Crystal, Space group, System, Theory, Mean electron mass [electron masses]
ZnSnO2, P4/nmm, 2 + 2 superlattice, PBE+D3(BJ), 0.38
GaAlO3, Cm, -, r2SCAN, 0.34